Calculated properties

SiB3(010) (Imma)/YF3(010) (Pnma) heterostructure
functional: r²SCAN+rVV10 with HSE06 band edges
valence offset (film less substrate): 4.64 eV
conduction offset (film less substrate): -3.48 eV